When Cd₃HgSTe₂Se (space group Cm, No. 8) is calculated with r2SCAN, the bulk elastic modulus is 46 GPa.